Calculated properties

We ran HSE06 on C on Si's site near the interface of nitrided SiO2 on the polar faces of 4H-SiC (0.9 Å into the amorphous SiO2 from interface 2, the C face, (000-1), of 4H-SiC against nitrided SiO2, at a site bonded to 1 C + 3 O) (remark: one site in one model; a metastable level; includes a wider rearrangement of the stack; its depth differs with its charge; this method missed its lab check) and found that its thermodynamic charge-state transition energy (-1/-2) measured from the valence band top of 4H-SiC is 2.49 eV, its thermodynamic charge-transition level ε(-1/-2) below the conduction-band minimum of 4H-SiC is 0.65 eV, its thermodynamic transition level ε(-1/-2) relative to the valence band maximum of amorphous SiO₂ is 4.76 eV and its energy from the -1/-2 transition level up to the amorphous SiO₂ CBM is 2.71 eV.